| Formula | Symmetry | System | Functional | Remark | Result |
|---|---|---|---|---|---|
| RuIn3 | P42/mnm | uniaxially strained by +0.8% along [110] | HSE | - | calculated energy band gap 0.6 eV |
| Ba2SrMg2Bi4 | C2/m | - | GGA-PBEsol | without LO-TO splitting | highest Γ-point phonon frequency 217 cm⁻¹ |
| Sn2GeS3 | Cm | - | GGA-PBEsol | - | lattice parameter along the a axis 6.938 Å; lattice parameter b 3.955 Å; lattice constant c 9.733 Å; crystal density 5.052 g/cm³; mean nearest-neighbour distance 2.674 Å; average nearest-neighbor distance around S (CN = 6) 2.818 Å |
| Ag2HgSnTe4 | I-42m | - | PET-OMat-S (machine-learned potential) | without LO-TO splitting | highest Γ-point phonon frequency 168 cm⁻¹ |
| MnReIr10 | C2/m | - | rev-vdW-DF2 | - | near-Fermi-level density of states (DOS, window half-width ≈ 0.4 eV) 0.880 states/eV per atom; spin polarisation of the electronic states near the Fermi level 13.50 %; largest local magnetic moment (spin contribution) 2.502 Bohr magnetons |
| B4N2PAs | P3m1 | under 12 GPa | HSE | - | lowest zone-centre optic mode frequency (negative when imaginary) 135.8 cm⁻¹ |
| ZnGa3Al4 | Imm2 | - | v2-sregTM | - | near-Fermi-level density of states (DOS, window half-width ≈ 0.2 eV) 0.358 states/eV per atom |
| Mg3CdTe4 | P-43m | - | GGA-PBEsol | without LO-TO splitting | highest Γ-point phonon frequency 266 cm⁻¹ |